DFT results

* Hf–O bond cleavage in Hf(OH)$_{3}$-OHf(OH)$_{3}$ (HfO$_{2}$ cluster model) by HF$_{2}$⁻ and NH$_{4}$⁺ in aqueous solution, 3 more waters included explicitly, 1 mol dm⁻³ etchant with its components already associated, metal first takes up the new ligand: ωB97M-V/SMD//B3LYP-D4 (remark: this method missed its lab check; includes the metal's uptake of water; the metal may hold too few waters; forms with a further bridge, which can be much lower, were left out) first-intermediate electronic energy (after the metal binds a new group other than water, before bond cleavage) referenced to the reactants at infinite separation -242.6 kJ mol⁻¹, electronic energy change from the separated reactants to the second transition state, in which a new Hf–F bond is formed -218.4 kJ mol⁻¹, second-intermediate electronic energy (bond not yet cleaved, incoming non-water group coordinated to the metal, zero at infinitely separated reactants) -267.4 kJ mol⁻¹, electronic energy of TS3 (Hf-O bond cleavage) relative to the separated reactants -224.9 kJ mol⁻¹, relative electronic energy of the product complex (separated reactants set to zero) -244.1 kJ mol⁻¹